DFT results

Within BEEF-vdW, a Sn-on-In substitution in Hf6 In2 Pd1 in P-62m, hexagonal (1 in every 6 substituted) is found to have a density of states within about 0.4 eV of the Fermi level of 0.924 states/eV per atom.
Within DFT-HSE06, an In-on-Si substitution (site 4 of 5) in ordered Sn0.1Si0.9 in Cm, monoclinic (1 in every 45 substituted) is found to have a calculated widest gap near the Fermi level of 0.478 eV and a calculated gap between filled and empty levels of 0.000 eV.